DFT-r2SCAN predicts that the P_N–S_N center in GaN (defect charge of +1) has a Bader charge of Ga (one atom 3.7 Å from the defect's centre, the 2nd highest in value of 3 sorts there) of 1.55 e, a Bader charge of Ga (one atom 3.7 Å from the defect's centre, the highest in value of 3 sorts there) of 1.63 e, a Bader charge of N (mean over 4 atoms 4.3 Å from the defect's centre) of -1.60 e and a Bader charge of N (one atom 4.9 Å from the defect's centre) of -1.60 e.
r2SCAN on r2SCAN+rVV10 geometries predicts that a surface Ga atom (bonded to 3 As, and to Cl of the adsorbate; 0.4 Å below the adsorbate-free surface's top heavy atom) beside reacted SiH2Cl2 (split into ClH2Si (on As) and Cl (on Ga)) on In0.5Ga0.5As(110) (clean surface) (areal coverage of 0.69 per square nanometer) (remark: the alloy is an ordered stand-in; other products may be lower) has a Bader charge of Ga (ground state) of 0.94 e and a Bader charge of Ga (with the core hole, counting its charge) of 0.93 e.
r2SCAN on r2SCAN+rVV10 geometries predicts that a surface Ga atom (bonded to 3 As, and to N of the adsorbate; 0.2 Å below the adsorbate-free surface's top heavy atom) beside intact adsorbed SiMe3(NHSiMe3) on GaAs(110) (clean surface) (areal coverage of 0.74 per square nanometer) has a Bader charge of Ga (ground state) of 0.82 e and a Bader charge of Ga (with the core hole, counting its charge) of 0.77 e.
DFT-r2SCAN gives Sn on Ga's site next to interstitial H in β-Ga2O3 (space group C2/m) (charge 0, on the Ga site with 6 O at 1.94 to 2.07 Å, atom: Ga with 1 H at 1.70 Å and 4 O at 1.88 to 1.90 Å, 1.7 Å from the defect) a Bader charge of Ga (ground state) of 1.86 e and a change in the Bader charge of Ga (from the perfect crystal) of -0.05 e.